Calculations on Ni migration by the interstitial mechanism in TaC (Fm-3m) with PBEsol on r2SCAN geometries (remark: not checked against measurements) yield a migration barrier in all three dimensions of 2.65 eV and a dissolution energy of Ni at the rate-limiting saddle point (reference: bulk nickel) of 7.26 eV.

Calculations on W diffusing by the vacancy mechanism in Ti (P6_3/mmc, No. 194) (substitutional on the Ti site, paired with V_Ti) with PBEsol on r2SCAN geometries (remark: not checked against measurements; a lower path may be missing) yield a barrier to migration parallel to the (001) plane of 0.55 eV, an upper-bound activation energy for migration in three dimensions of 0.59 eV and a maximum saddle-point energy of the dopant-moving jumps, with the lowest dopant–vacancy pair as zero of 0.55 eV.

Calculations on diffusion of the Mo self-interstitial along the coincidence interface of tetragonal MoSi2(110) with N-terminated WC-type TaN(0001) (domain-matched at 4:9 surface unit cells, 0.1° twist, TaN carrying strains of 2.8% and 2.5%) with DFT (PBEsol) (remark: the same calculation in r2SCAN missed its lab check; an idealized interface; not relaxed in its magnetic state) yield a migration activation energy E_a,m parallel to [-111] of 2.43 eV, an E_m (in-plane, ⊥ [-111]) of 2.43 eV, a lowest-direction migration energy relative to bulk of 1.20 eV and a migration barrier in the easiest direction minus the bulk's, plus the segregation energy of -7.57 eV.

Calculations on Mo on Al's site paired with one Al vacancy in Mo3Al (Pm-3n) with DFT (PBEsol) (remark: the same calculation in r2SCAN missed its lab check on diffusion in compounds) yield a migration barrier of 3.76 eV and an activation energy for diffusion (formation + migration), stoichiometric crystal at 300 °C of 8.23 eV.

Calculations on a Si self-interstitial in Zr2Si (I4/mcm, No. 140) with DFT (PBEsol) (remark: the same calculation in r2SCAN missed its lab check on diffusion in compounds) yield a migration barrier along c of 0.44 eV and an activation energy for diffusion along c (formation + migration), stoichiometric crystal at 300 °C of 4.33 eV.

With HSE06 hybrid DFT, we obtain for migration of the H interstitial in ZnO (path: the lowest for long-range travel, charge +1) (remark: not checked against measurements) a migration barrier of 0.79 eV.

With r2SCAN meta-GGA, we obtain for diffusion of the Co self-interstitial in bulk fluorite CoSi2 (remark: not checked against measurements) a migration energy of 2.70 eV.

With DFT (PBEsol), we obtain for the Y adatom on Si/Y-terminated CrB-type YSi(001) (ideal cut) (remark: the same calculation in r2SCAN missed its lab check on pure metals' adatoms; this ideal face wouldn't be stable in equilibrium) a barrier height for migration along the [100] direction of 1.66 eV, a diffusion activation energy Q = E_f + E_m along [100], stoichiometric crystal at 300 °C of 3.20 eV, a migration energy barrier transverse to [100] of 1.79 eV and a ΔE_f + ΔE_m for diffusive transport perpendicular to [100], stoichiometric crystal at 300 °C of 3.33 eV.